[DFT-r2SCAN] orthorhombic V₆Fe₃B (space group Cmcm): net magnetic moment μ = 0.08 μB per atom
[DFT-r2SCAN] TiSnSi (space group P21): net magnetic moment μ = 0.00 μB per atom
[r2SCAN+rVV10] PtTiF7 (space group Ccce): net magnetic moment μ = 0.00 μB per atom
[DFT-r2SCAN] tetragonal BiOF (space group I4₁md): net magnetic moment μ = 0.00 μB per atom
[DFT-PBEsol] trigonal Co₂Ni₆Cu₂H₅ (space group P3̄m1) (remark: the magnetic order is undecided): net magnetic moment μ = 0.00 μB per atom
[DFT-r2SCAN] tetragonal Mn₄Pd (space group I4/m): net magnetic moment μ = 0.00 μB per atom
[DFT-r2SCAN] orthorhombic Mo₂CoNiPt₃ (space group Cmcm) (remark: the magnetic order is undecided): net magnetic moment μ = 0.00 μB per atom
[DFT-r2SCAN] ZrFeAl4 (space group P4/mmm) (remark: the magnetic order is undecided): net magnetic moment μ = 0.42 μB per atom
[DFT-r2SCAN] Cu5ScO4 (space group Pbcn): net magnetic moment μ = 0.00 μB per atom
[DFT-r2SCAN] monoclinic Ni₃(PO₄)₂ (space group P2₁/c): net magnetic moment μ = 0.00 μB per atom
[DFT-r2SCAN] tetragonal BaC₂ (space group I4̄m2): net magnetic moment μ = 0.00 μB per atom
[DFT-r2SCAN] monoclinic Y₂IrO₅ (space group C2/c): net magnetic moment μ = 0.00 μB per atom
[DFT-r2SCAN] triclinic Ca₂SnSiTe₆ (space group P1̄): net magnetic moment μ = 0.00 μB per atom
[DFT-r2SCAN] monoclinic Mg₂MoO₅ (space group C2/m): net magnetic moment μ = 0.00 μB per atom
[DFT-r2SCAN] monoclinic Tl₂WSe₄ (space group C2): net magnetic moment μ = 0.00 μB per atom
[r2SCAN+rVV10] MnZnSb2 (space group P21/c): net magnetic moment μ = 0.00 μB per atom
[DFT-r2SCAN] trigonal Li₄CaTeI₄ (space group P3m1): net magnetic moment μ = 0.00 μB per atom
[DFT-r2SCAN] monoclinic Ba₂GeO₃ (space group P2₁/m): net magnetic moment μ = 0.00 μB per atom
[r2SCAN+U] SrCu3O4 (space group Pmmm): net magnetic moment μ = 0.00 μB per atom
[DFT-r2SCAN] orthorhombic GdSc₃O₆ (space group P2₁2₁2₁) (remark: the magnetic order is undecided): net magnetic moment μ = 0.70 μB per atom
[r2SCANh] tetragonal FeV₂O₄: net magnetic moment μ = 0.00 μB per atom [experiment: FeV2O4 (spinel, Fd-3m): saturation moment per atom = 0.279 μB]
[DFT-r2SCAN] monoclinic Zn₂WO₅ (space group Pc): net magnetic moment μ = 0.00 μB per atom
[DFT-r2SCAN] orthorhombic ScOsO₄ (space group P2₁2₁2): net magnetic moment μ = 0.00 μB per atom
[DFT-r2SCAN] tetragonal Cr₄MnFe₂ (space group I4/mmm): net magnetic moment μ = 0.00 μB per atom